First-principles data

r2SCAN run on Mg5AgIn6 (Immm, no. 71) finished: reflectance at a wavelength of 450 nm = 84 %, reflectance at a wavelength of 550 nm = 83 %, reflectance at a wavelength of 633 nm = 79 %, reflectance at a wavelength of 650 nm = 78 %
r2SCAN run on Pd7Pt5 (C2/m, no. 12) finished: reflectance at a wavelength of 450 nm = 70 %, reflectance at a wavelength of 550 nm = 77 %, reflectance at a wavelength of 633 nm = 79 %, reflectance at a wavelength of 650 nm = 80 %